Calculated properties

Calculations on a Sb dopant on a B site (Sb_{B}) in zincblende BAs (global-minimum configuration found for each charge state) with DD-r2SCAN (remark: not checked against measurements) yield a relaxation volume in charge state 0 of 25.1 Å³, a rate of change of formation energy with (001) in-plane biaxial tensile strain at charge 0 of -349 meV/%, a rate of change of the formation energy with uniaxial-stress tensile strain along [110], q = 0, lowest value over orientations of -205 meV/% and a dE_f/dε for uniaxial stress ∥ [110] (ε > 0 in tension, q = 0, max. over orientations) of -139 meV/%. Calculations on the reaction O-SiH2(NHtBu)* + O3 → O-SiH(NHtBu)(OOOH)* (oxidant's insertion; following O-H* + SiH2(NHtBu)2 → O-SiH2(NHtBu)* + tBuNH2; the grafted Si is bonded to one O of the surface) on α-cristobalite SiO₂(101) with 4.9 single Si-OH groups per nm² (1.63 nm² supercell) with transition-state theory on HSE06-D3(BJ)//r2SCAN+rVV10 (remark: not checked against measurements; one determinant describes ozone poorly) yield a log rate (base 10, s⁻¹ per free site) with the gas at 1 Torr as the initial state, at 100 °C of 0.8, a log rate (base 10, s⁻¹ per free site) with the gas at 1 Torr as the initial state, at 200 °C of 1.0, a log rate (base 10, s⁻¹ per free site) with the gas at 1 Torr as the initial state, at 300 °C of 1.2, a log rate (base 10, s⁻¹ per free site) with the gas at 1 Torr as the initial state, at 400 °C of 1.3, a log10 of the rate constant in s⁻¹ from the adsorbed state at 100 °C of 8.8 and a log10 of the rate constant in s⁻¹ from the adsorbed state at 200 °C of 9.4. Calculations on the recoil ejection of SiF(NH2) from the surface of β-Si₃N₄(0001) with 6.0 NH₂ and 6.0 NH per nm², after adding 0.7 HF per nm² (T = 0 K, supercell area 1.50 nm², outward normal recoil of the whole SiF(NH₂) species, with its Si atom 1.57 Å deeper than the topmost atom and 2 Si–N bonds to the surface) with r2SCAN molecular dynamics (remark: not checked against measurements) yield an estimated outward kinetic energy of the ejected SiF(NH)(NH₂) after a recoil of 14.08 eV of 1.00 eV and an estimated outward kinetic energy of the ejected SiF(NH)(NH₂) after a recoil of 15.36 eV of 2.52 eV. With PBEsol ΔSCF on HSE06 geometries, we obtain for a Ga atom (bonded to 1 O at 1.89 Å and 3 N at 1.91 to 2.00 Å; bonded to the added O; 1.3 Å into the GaN from the interface at the N face (000-1) of GaN) at an N dangling bond (backed by three Ga) with O in place of the N (charge 0; 1.0 Å into the GaN from the interface at the N face (000-1) of GaN) in a stack of GaN/SiO₂ heterostructure formed on the polar surfaces of GaN (remark: atoms' shifts narrowly missed their lab check; one small model of the interface) a Ga 2p CLS vs. the mean BE in the defect-free GaN interior of 0.60 eV, an initial-state term of the Ga 2p XPS chemical shift, measured from the mean peak position within the GaN layer of the defect-free model of 0.33 eV and a screening part of ΔBE(Ga 2p) vs. avg. BE inside defect-free GaN of 0.27 eV. With RPBE//rev-vdW-DF2, we obtain for SiH₂Cl₂(a) → SiHCl₂(a) + H(a) on Si-terminated TaSi₂(10-12) predosed to a coverage of 7.9 Br atoms/nm² (supercell area of 1.53 nm²) (remark: the layer has a lower arrangement that the search missed; the surface itself rearranges; the layer rearranges into a higher form than its reference, and a lower one may exist; may include a further rebuilding of the surface; the barrier may be far too high, as the top wasn't joined to the reactant; no saddle, as the path falls straight to the products) an E_max(proposed path) − E(gas-phase reactant) of 2.84 eV. Calculations on a W dopant on a Ti site (W_{Ti}) in rutile (TiO₂) (charge 0, spin 1, about Cs symmetry, nucleus: Ti with 6 O at 1.88 to 2.01 Å, 2.89 Å from the atom with the most spin) with HSE06 (remark: hardly checked against measurements for such a metal; the orbital term is left out, and may be large) yield an A_dip(⁴⁷Ti) (A∥ = A_iso + 2A_dip) of -0.43 MHz. Calculations on initially bare tetragonal SrTiO3(001), TiO2-ended, after replacing 9.9 O per nm² by S (1.21 nm² supercell) with r2SCAN+rVV10 (remark: a rebuilt layer, which a real surface needn't reach) yield a mean q_Bader(Ti) before modification, lifted surface Ti bonded to 3 added S atoms of 2.29 e, a mean Bader charge on the modified surface, lifted Ti bonded to 3 added S of 1.97 e, a ⟨d(Ti–O)⟩ before modification (unbroken back bonds, lifted surface Ti bound to 3 added S) of 1.917 angstrom and a mean intact Ti–O back-bond length after modification for a raised surface Ti atom bound to 3 added S of 1.860 angstrom. Calculations on an O atom (bonded to 1 In and 3 Zn at 1.99 to 2.15 Å) in amorphous In-Zn oxide (In:Zn = 2:1) (defect-free, quenched sample 5) with r2SCAN with semicore states (remark: such values missed their lab check; a learned potential made the glass) yield a ¹⁷O quadrupolar coupling constant C_Q of -3.19 MHz. Calculations on the reaction S-S + CH3OH → S-OCH3 + H-S of one molecule with one S-S bond in non-crystalline GeS₂ (at one 2.06 Å bond picked for a low transition state, with the attacked S bonded to 1 S and 1 Ge, and the leaving S to 1 S and 1 Ge at an angle of 93° to the bond, at the transition state) with r2SCAN+rVV10 (remark: a learned potential made the glass; other bonds change too; the highest of 2 saddles; a higher saddle may lie on the way) yield an imaginary frequency (rest of the glass fixed) of 821 cm⁻¹, a distance d between the S at the site of attack and the leaving S of 2.92 angstrom, a d(S–O) between the attacked atom and the O from the molecule of 2.93 angstrom, an interatomic distance between the reacting molecule's O and the migrating H of 1.29 angstrom and a distance between the leaving-group sulfur and the transferring hydrogen of 1.60 angstrom. With HSE06-D3(BJ)//r2SCAN+rVV10, we obtain for the etch step (*Ge)2(*GeF)GeF + F(g) → (*Ge)(*GeF)GeF2 + *Ge• (F• breaking the Ge-Ge back bond) on Ge(100)-(2×1) passivated with one F per dimer atom (two per dimer) (1.28 nm² supercell) (remark: not checked against measurements; a structure isn't fully relaxed; its electronic state is in doubt) a reaction energy with the separated reactants as the zero of energy of -2.77 eV. With HSE06 on r2SCAN geometries, we obtain for an O atom (neighbours Ga at 1.93 Å (which has 5 O), In at 2.05 Å (5 O), In at 2.15 Å (5 O); 2.51 Å from the defect) at an O vacancy with one H 2.5 Å away (charge -1; as H on metal; the missing O was bonded to 2 In, 1 Ga and 1 Zn; the metals nearest to the vacant site are In at 1.6 Å, Ga at 1.7 Å, Zn at 2.3 Å, In at 2.6 Å and In at 3.5 Å) in In-Ga-Zn oxide (amorphous, 2:3:1 metal atomic ratio) (remark: such values missed their lab check; a learned potential made the glass; metals trap two of the electrons, and in HSE06 such forms are almost never as stable as charge +1) a ¹⁷O quadrupolar coupling constant C_Q of 5.77 MHz and an asymmetry parameter of the nuclear quadrupole interaction of 0.20. With PBEsol on rescaled r2SCAN geometries, we obtain for the Ru_Al + N_i defect complex in Al in No. 225 (supercell size: 108 sites) (remark: not checked against measurements; may not be converged with the k-mesh) a binding energy (most stable structure identified, positive for attraction and negative for repulsion) of 0.030 eV. With r2SCAN molecular dynamics, we obtain for one impact of a neutral 50 eV Ar atom on Cl-Si(100)(2×1) with one Si-Cl bond on each dimer atom (incident at 55° from the normal, on a line that passes 0.91 Å from Cl 1.9 Å above the top and 1.65 Å from Si 1.2 Å below the top, slab at 0 K, depths below the host's highest atom, negative above it) (remark: one trajectory, not a mean) a kinetic energy (KE) of the substrate atoms at a simulation time of 344.4 fs of 13.32 eV, a kinetic energy (KE) of the substrate atoms at a simulation time of 386.4 fs of 14.79 eV and a kinetic energy (KE) of the substrate atoms at a simulation time of 596.4 fs of 7.86 eV. With rev-vdW-DF2, we obtain for H2 adsorbed on Al/Ir-terminated IrAl(110) precovered with 8.8 CH3 per nm² (1.02 nm² cell) (remark: this method missed its lab check on clean surfaces) a ΔE_ads (negative for stable adsorption) of -0.06 eV. With r²SCAN, we obtain for an In atom (bonded to 6 O; 3.38 Å from the defect) at interstitial H (charge -1; as a hydroxyl; nearest metals In at 2.4 Å, In at 2.7 Å, In at 2.8 Å, Ga at 2.9 Å and In at 3.4 Å) in In-Ga-Zn oxide (amorphous, 10:1:1 metal atomic ratio) (remark: not checked against measurements; a learned potential made the glass; the structure isn't a minimum in HSE06; it may ionize in a larger cell; metals trap two of the electrons, and in HSE06 such forms are almost never as stable as charge +1; includes a lasting rearrangement of the glass; without the cell's charged background, about 0.2 eV higher per unit of positive charge; with the core hole its sign may differ) an In 1s binding energy shift in the initial-state approximation, relative to the In mean in the pristine film of 0.10 eV and an In 1s binding energy shift in the initial-state approximation, relative to the same atom without the defect of 0.12 eV. With r2SCAN on r2SCAN+rVV10 geometries, we obtain for one HF molecule in glassy SiO_x at x = 1.5 (Si₄₄O₆₆ structural model) (at one cell's bottleneck, in a ring of 14 Si and 12 O atoms, centred 3.04 Å from the nearest atom of the undisturbed glass, closest contact H to O 2.68 Å) (remark: not checked against measurements; the glass is a bond-switching model; a lower path may be missing) a percolation barrier for permeation through the glass, measured from the free gas of -0.18 eV and a migration barrier from the lowest-energy site to the highest saddle point on the most favorable path through the glass of 0.25 eV. With r²SCAN, we obtain for a Ga atom (with a share of the trapped electrons; neighbours O at 1.87, 1.94 and 1.99 Å; nearest metal Ga at 2.57 Å; 1.54 Å from the defect) at an O vacancy (charge 0; the missing O was bonded to 1 In and 2 Ga; nearest metals Ga at 1.4 Å, Ga at 1.5 Å, In at 3.3 Å, In at 3.4 Å and Ga at 3.5 Å) in In-Ga-Zn oxide (amorphous, 1:2:1 metal atomic ratio) (remark: such values missed their lab check; a learned potential made the glass; includes a lasting rearrangement of the glass) a C_Q (e²qQ/h) of ⁷¹Ga of -24.1 MHz and an asymmetry parameter of the nuclear quadrupole interaction of 0.44. Calculations on SiH2CH3 adsorbed on Si-terminated PtSi(011) (axes b < a < c) precovered with 17.7 Pt per nm² (1.58 nm² cell) with r2SCAN+rVV10//rev-vdW-DF2 (remark: the same calculation in rev-vdW-DF2 missed its lab check on clean surfaces; an adsorbed state may be short-lived) yield a formation energy referenced to gas-phase CH₄, SiH₄ and H₂ of -1.11 eV and a change in adsorption energy relative to the clean surface (positive = weaker binding) of -0.19 eV. Calculations on an extra Mo atom in amorphous CaMgSi2O6 (charge +4, Fermi level at mid-gap, mean over cells' lowest sites) with DD-PBE0 on r2SCAN geometries (remark: not checked against measurements; a learned potential made the glass) yield an E_sol vs. isolated Mo atom of -4.22 eV. Calculations on the reaction N-H* + ZnEt2 → N-ZnEt* + C2H6 (first ligand exchange) on aminated monoclinic HfO2(001), with 3.8 bridging NH2 and 3.8 bridging OH per nm² (1.06 nm² cell) with r2SCAN+rVV10 yield a highest occupied orbital energy E_HOMO of the reacted slab (vacuum level at zero, any gaseous product desorbed) of -5.96 eV, an energy of the slab's lowest unoccupied state relative to the vacuum level after reaction and removal of any gas-phase product of -2.06 eV and a μ_after − μ_before for the surface in this step (per cell, outward component, without any gaseous product) of -0.15 e Å. With r2SCAN+rVV10, we obtain for the reaction Si-CH3 + H2S → Si-SH + CH4 of one molecule with one Si-CH3 bond in organosilicate glass (SiCOH) with one methyl group to each Si (modelled as Si22C22O33H66) (mean over 3 typical bonds) (remark: barely checked against measurements; the glass is a bond-switching model; probably about 0.2 eV too low, to judge by coupled cluster on molecules) an ETS (vs. free gas + empty glass) of 2.30 eV and a barrier to reaction from the molecule's energetically most favourable state beside the bond of 2.55 eV. Calculations on a C dopant on an O site neighboring a Fe dopant on a Ga site (C_{O}–Fe_{Ga}) in monoclinic Ga₂O₃ (charge +1, spin 2, on the Ga site with 6 O at a mean 2.00 Å and the O site with 3 Ga at a mean 1.87 Å, about Cs symmetry, nucleus: Fe with 5 O at 1.93 to 2.10 Å and 1 C at 2.09 Å, part of the defect and with the most spin) with DD-PBE0 on HSE06 geometries (remark: transition-metal guests' couplings missed their lab check; may be spin-contaminated; the orbital term is left out, and may be large) yield an isotropic ⁵⁷Fe hyperfine coupling constant A_iso of -28.5 MHz and an anisotropic ⁵⁷Fe hyperfine coupling constant b (A∥ = a + 2b) of -2.47 MHz. With HSE06 on r2SCAN geometries, we obtain for an O atom (bonded to 3 Ga; 3.05 Å from the defect) at interstitial H (charge -1; as a hydroxyl; nearest metals Ga at 2.4 Å, Ga at 2.5 Å, Ga at 2.6 Å, Ga at 2.8 Å and Zn at 3.0 Å) in gallium zinc oxide (amorphous, 2 Ga per 1 Zn) (remark: such values missed their lab check; a learned potential made the glass; metals trap two of the electrons; includes a lasting rearrangement of the glass) a ¹⁷O quadrupolar coupling constant C_Q of 6.16 MHz. With r2SCAN with semicore states, we obtain for an O atom (bonded to 2 In and 1 Ga at 1.85 to 2.16 Å) in indium gallium oxide (amorphous, 2 In per 1 Ga) (non-defective cell, melt-quench realization 7) (remark: such values missed their lab check; a learned potential made the glass) a ¹⁷O quadrupolar coupling constant C_Q of 5.08 MHz. Calculations on a Zn atom (bonded to 4 O at 1.95 to 2.04 Å) in indium zinc oxide (amorphous, 1 In per 5 Zn) (non-defective cell, melt-quench realization 5) with LAK on r2SCAN geometries (remark: such values missed their lab check; a learned potential made the glass) yield a zinc-67 quadrupolar coupling C_Q of 33.3 MHz. With r2SCAN+rVV10, we obtain for a free-standing (101) film of 6 cation layers cut from polar orthorhombic (Pca21) Hf0.5Zr0.5O2 (polar axis c, Hf and Zr in alternate planes, bare) (remark: not checked against measurements; includes the effect of the field from its faces' net charge; it may have no barrier to the lower form; only metastable) an excess energy over the most stable geometry identified for the same slab of 25 meV per cation. Calculations on O-doped 3C-SiC (F-43m) with 3.12% of the C sites substituted (1.5×10²¹ cm⁻³) (neutral dopants in a periodic supercell, lattice constants fixed at the undoped r2SCAN values, 3m site symmetry, without SOC) with LAK on r2SCAN geometries (remark: the same calculation in HSE06 missed its lab check; another form is close in energy, and other methods may prefer it) yield a calculated ΔEg on doping (host-like band edges) of -0.050 eV. With optB86b-vdW on r2SCAN geometries, we obtain for Zn migration by the vacancy mechanism in ZrSi2 in Cmcm (on Si's site, paired with a vacancy of Si, axes c < a < b, rich limits set by the pure elements or spontaneous vacancies, ignoring other compounds) (remark: the same calculation in r2SCAN missed its lab check; diffusion in real samples may be far faster) an activation energy of diffusion with equilibrium vacancies, Zr-rich of 1.41 eV and an activation energy of diffusion with equilibrium vacancies, Si-rich of 2.41 eV. Calculations on a Be dopant on a B site neighboring a Si dopant on a B site (Be_{B}–Si_{B}) in h-BN in No. 194 (at the measured lattice, charge +1, spin 1/2, about C1 symmetry, nucleus: Si with 4 N at 1.63 to 1.99 Å, part of the defect, 4.06 Å from the atom with the most spin) with PBEsol on HSE06 geometries (remark: the isotropic part lacks core polarization) yield a ²⁹Si Fermi contact term of 2.46 MHz and a ²⁹Si dipolar hyperfine coupling T (A∥ = a_iso + 2T) of -0.13 MHz. With r²SCAN, we obtain for an isolated 0.87 nm thick (110) slab of Ru₂Al₃ in No. 139 (4-layer slab at 300 K, current in the [1-10] direction, from site projections within atomic spheres) a ballistic conductance projected onto layer 1 from the top (Al + Ru), normalized to the total of 35.1 % and a ballistic conductance projected onto layer 2 from the top (Al + Ru), normalized to the total of 14.9 %. With PBE0-D3(BJ)//ωB97X-D3(BJ), we obtain for the reaction of ZrCl₄ with CH₃SH to form Zr(CH₃S)Cl₃ and HCl in the gas phase (remark: the same calculation in ωB97M-V missed its lab check on activation energies; the saddle lies below the separated products) an enthalpic barrier at 298 K from infinitely separated reactants along the singlet reaction path of 44.7 kJ mol⁻¹. Calculations on a Ru dopant on a Zn site (Ru_{Zn}) in MgZn₃Se₄ in No. 215 (atomically ordered alloy) with HSE06 yield an emission linewidth at 300 K for hole capture by the -1 charge state of 0.25 eV.